BiGa2Pd6Mg3 in I4/mmm, no. 139 by r2SCAN meta-GGA → average volume per atom 16.6 Å^3/atom
Zr3HfK2N6 in Amm2, no. 38 by r2SCAN meta-GGA → average volume per atom 15.6 Å^3/atom